First-principles data

compound & system & theory & remark & segregation energy relative to a substitutional site in bulk Mo (negative = favorable segregation) [eV] \\
\hline
Hf impurity at the Sigma 3 (111) symmetric tilt boundary about [1$\bar{1}$0] in bcc Mo & solute on the most highly compressed Mo site, 0.69 nm² of boundary per solute atom & r²SCAN & this method missed its lab check & 0.89 \\